DFT results

NiPtAu8 (P4/m)
functional: MACE-MPA-0 (machine-learned potential)
VRH shear modulus G: 28.27 GPa
Young's modulus (Voigt–Reuss–Hill average): 79.78 GPa
maximum phonon frequency at Γ (simulation cell): 143.8 cm^-1
formation energy referenced to the I4/m phases of PtAu4 and NiAu4: 0.317 meV atom⁻¹
νH: 0.411
polycrystalline longitudinal sound velocity: 3.241 km/s

monoclinic Cd4Al2AsPN8 (Pm, monoclinic)
functional: DFT-PBEsol
VRH shear modulus G: 70.57 GPa
Young's modulus (Voigt–Reuss–Hill average): 184.9 GPa
maximum phonon frequency at Γ (simulation cell): 918.5 cm^-1
formation energy referenced to the Pmn21 phases of Cd2AlPN4 and Cd2AlAsN4: 4.324 meV atom⁻¹
νH: 0.310
polycrystalline longitudinal sound velocity: 6.508 km/s

AuCuIn4 (P4/mmm)
functional: PET-MAD-S 1.6 (machine-learned potential)
VRH shear modulus G: 21.23 GPa
Young's modulus (Voigt–Reuss–Hill average): 57.24 GPa
c11: 91.40 GPa
c12: 45.59 GPa
c13: 50.87 GPa
c33: 86.82 GPa

trigonal ordered Cd0.625Hg0.125Zn0.25Se (P3m1, trigonal)
functional: PET-OMAD-S (machine-learned potential)
VRH shear modulus G: 16.32 GPa
Young's modulus (Voigt–Reuss–Hill average): 44.41 GPa
c11: 73.30 GPa
c12: 43.99 GPa
c13: 37.34 GPa
c33: 94.54 GPa

TaV2C3 (P-6m2)
functional: SevenNet-l3i5 (machine-learned potential)
VRH shear modulus G: 149.3 GPa
Young's modulus (Voigt–Reuss–Hill average): 383.4 GPa
c11: 492.4 GPa
c12: 238.1 GPa
c13: 118.0 GPa
c33: 740.6 GPa

monoclinic IrCu2Al (P2/m, monoclinic)
functional: PET-OMAD-S (machine-learned potential)
VRH shear modulus G: 75.56 GPa
Young's modulus (Voigt–Reuss–Hill average): 199.5 GPa
νH: 0.320
polycrystalline longitudinal sound velocity: 5.020 km/s
transverse sound velocity vt of the polycrystalline aggregate: 2.582 km/s
Debye temperature from elastic wave velocities: 369.1 K

Dy4Pt4BiSb3 (P-43m)
functional: PET-OMat-S (machine-learned potential)
VRH shear modulus G: 49.92 GPa
Young's modulus (Voigt–Reuss–Hill average): 128.3 GPa
maximum phonon frequency at Γ (simulation cell): 162.4 cm^-1
formation energy referenced to the F-43m phases of DyPtSb and DyPtBi: 2.043 meV atom⁻¹
νH: 0.285
polycrystalline longitudinal sound velocity: 3.823 km/s

tetragonal Sc2CoAl8 (P4/mmm, tetragonal)
functional: MACE-MPA-0 (machine-learned potential)
VRH shear modulus G: 68.48 GPa
Young's modulus (Voigt–Reuss–Hill average): 168.4 GPa
c11: 185.0 GPa
c12: 57.30 GPa
c13: 67.03 GPa
c33: 183.0 GPa

tetragonal WIr2Cu (I4/mmm, tetragonal)
functional: PET-OMat-S (machine-learned potential)
VRH shear modulus G: 120.7 GPa
Young's modulus (Voigt–Reuss–Hill average): 316.8 GPa
c11: 374.9 GPa
c12: 215.8 GPa
c13: 237.9 GPa
c33: 408.9 GPa

tetragonal ZrOS (P4/nmm, tetragonal)
functional: DFT-PBEsol
VRH shear modulus G: 96.61 GPa
Young's modulus (Voigt–Reuss–Hill average): 246.5 GPa
c11: 294.2 GPa
c12: 137.3 GPa
c13: 117.8 GPa

monoclinic ordered Ge0.5Sn0.5S0.5Te0.5 (C2/m, monoclinic)
functional: SevenNet-l3i5 (machine-learned potential)
VRH shear modulus G: 22.14 GPa
Young's modulus (Voigt–Reuss–Hill average): 57.39 GPa
νH: 0.296
polycrystalline longitudinal sound velocity: 3.697 km/s
transverse sound velocity vt of the polycrystalline aggregate: 1.989 km/s
Debye temperature from elastic wave velocities: 223.1 K

orthorhombic Nb3CON (Imm2, orthorhombic)
functional: MACE-MPA-0 (machine-learned potential)
remark: doubtful: it relaxed to a cell whose proportions differ from the given one's by over 8%
VRH shear modulus G: 75.74 GPa
Young's modulus (Voigt–Reuss–Hill average): 205.6 GPa
maximum phonon frequency at Γ (simulation cell): 554.4 cm^-1
formation energy referenced to the Amm2 phases of Nb3CN2 and Nb3CO2: 55.28 meV atom⁻¹
νH: 0.357
polycrystalline longitudinal sound velocity: 6.710 km/s